We ran RPBE ΔSCF on r²SCAN+rVV10 geometries on a surface Si atom (bonded to H, 3 Ti and 2 Si; 0.1 Å above the adsorbate-free surface's top heavy atom) beside reacted HCl (split into Cl (on Ti) and H (on Si and Ti)) on clean C54 TiSi2(001) surface (0.64 nm⁻² coverage) (remark: its lab check passed, but had no case like this; the thin slab distorts; the surface is metastable, as it has a lower form; includes a rearrangement of the slab; other products may be lower) and found that its core-level Si 2p3/2 binding energy (from the Fermi level, calibrated to one measured line) is 99.48 eV and its core-level Si 2p3/2 binding-energy shift (relative to the substrate's own line) is 0.40 eV.
When the reaction Ru(acac)2* → Ru(acac)* + acac* on Ru(10-11) (acac: acetylacetonate) is calculated with rev-vdW-DF2 (remark: this method puts whole depositions too far uphill; close to its periodic image, so may depend on the cell's size), the reaction energy (each species adsorbed separately) is -0.66 eV.